First-principles data

Q: What does r²SCAN+rVV10 give for ordered Mo₀.₅W₀.₅Te₂ (P6̄m2, no. 187) (SL with (m, n) = (1, 1))?
A: The volume is 25.7 Å^3/atom.

Q: What does PBEsol give for Li3BaSr2P3 (R32)?
A: The volume is 22.7 Å^3/atom.